When a (111)-oriented orthorhombic perovskite LaCrO3 surface is calculated with r²SCAN (remark: may be polar), the specific surface energy is 1.82 J m⁻².
We ran r2SCAN+rVV10 on a (01-1)-oriented triclinic ordered Ga2Te1.75Se1.25 surface [P1] and found that its specific surface energy is 0.44 J m⁻².
When a (110)-oriented orthorhombic NaAlTe2 surface [Ibam] is calculated with r2SCAN+rVV10, the specific surface energy is 0.26 J m⁻².
When a (10-11)-oriented AlB2-type ZrB2 surface is calculated with r²SCAN, the specific surface energy is 2.94 J m⁻².
We ran r²SCAN on a (001)-oriented tetragonal LiPt2Be2 surface [I4/mmm] and found that its specific surface energy is 0.59 J m⁻².
We ran r2SCAN+rVV10 on a (201)-oriented monoclinic ordered Sb2Te0.5Se2.5 surface [P21/m] and found that its specific surface energy is 0.28 J m⁻².
We ran r²SCAN on the (001) surface of Ca4Bi2O [I4/mmm] and found that its specific surface energy is 0.42 J m⁻².
When a (10-12)-oriented hexagonal GaTi3N2 surface [P63/mmc] is calculated with r²SCAN, the specific surface energy is 1.97 J m⁻².
When a (110)-oriented tetragonal ZnAl2SnN4 surface [I-4] is calculated with r²SCAN (remark: may be polar), the specific surface energy is 2.28 J m⁻².
We ran r2SCAN+U on a (01-11)-oriented trigonal Ni2Cr2Ge2O9 surface [P-3c1] and found that its specific surface energy is 1.62 J m⁻².
When a (10-1)-oriented monoclinic ordered Hf0.5Zr2.5N4 surface [P21/m] is calculated with r²SCAN, the specific surface energy is 1.76 J m⁻².
We ran r²SCAN on the (10-17) surface of Ir2Pt6BeSi3 [R3m] and found that its specific surface energy is 2.07 J m⁻².
When a (10-11)-oriented rhombohedral Li2Ca2Cu3Zn12 surface [R-3m] is calculated with r²SCAN, the specific surface energy is 1.11 J m⁻².
When a (100)-oriented monoclinic La2FeRhO6 surface [P21/c] is calculated with r²SCAN, the specific surface energy is 1.42 J m⁻².
We ran r²SCAN on a (10-10)-oriented trigonal Cs2WO3S surface [P-3] (remark: perhaps lowered by a distortion) and found that its specific surface energy is 0.13 J m⁻².
When a (310)-oriented tetragonal ordered In0.5Al0.5Te surface [I-42d] is calculated with r2SCAN+rVV10 (remark: perhaps lowered by a distortion), the specific surface energy is 0.32 J m⁻².
We ran r²SCAN on the (101) surface of Ba2AgScO4 [P4/mmm] and found that its specific surface energy is 0.85 J m⁻².
We ran r2SCAN+rVV10 on the (331) surface of Sc2CoNi [Fm-3m] and found that its specific surface energy is 2.07 J m⁻².
We ran r2SCAN+D4 on a (0001)-oriented trigonal Y2ScC2 surface [P-3m1] and found that its specific surface energy is 0.68 J m⁻².
We ran r²SCAN on a (15-1)-oriented monoclinic Li10Au3Zn4GaAl2As10 surface [C2] (remark: may be polar) and found that its specific surface energy is 0.52 J m⁻².
When a (111)-oriented monoclinic La3Ti2Ge4N11 surface [Pc] is calculated with r²SCAN (remark: may be polar), the specific surface energy is 1.43 J m⁻².
When a (10-1)-oriented monoclinic NaAlSi8(CN2)6N8 surface [P2] is calculated with r²SCAN (remark: may be polar), the specific surface energy is 1.37 J m⁻².
When a (011)-oriented triclinic Ga3OCl5 surface [P-1] is calculated with r2SCAN+rVV10, the specific surface energy is 0.14 J m⁻².
We ran r²SCAN on the (001) surface of LaOSe [P21/c] and found that its specific surface energy is 0.52 J m⁻².
We ran r²SCAN on the (103) surface of Nb3W [P4/mmm] and found that its specific surface energy is 2.75 J m⁻².
We ran PBEsol on a (100)-oriented tetragonal Ti4ON4 surface [I4/m] and found that its specific surface energy is 1.43 J m⁻².
When a (001)-oriented tetragonal In2BiTe surface [P4/mmm] is calculated with r2SCAN+rVV10, the specific surface energy is 0.41 J m⁻².
We ran r²SCAN on a (11-20)-oriented trigonal BeB38As38Te surface [P3] (remark: may be polar) and found that its specific surface energy is 1.72 J m⁻².
When a (112)-oriented tetragonal Ti3GeO8 surface [P-4m2] is calculated with r2SCAN+rVV10, the specific surface energy is 1.19 J m⁻².
We ran r²SCAN on a (12-30)-oriented hexagonal ordered Ta0.5Nb0.5N surface [P-6] and found that its specific surface energy is 3.01 J m⁻².
When a (21-31)-oriented hexagonal OsBe surface [P-6m2] is calculated with r²SCAN, the specific surface energy is 2.57 J m⁻².
When a (401)-oriented monoclinic SbAsTe3 surface [C2/m] is calculated with r2SCAN+rVV10, the specific surface energy is 0.22 J m⁻².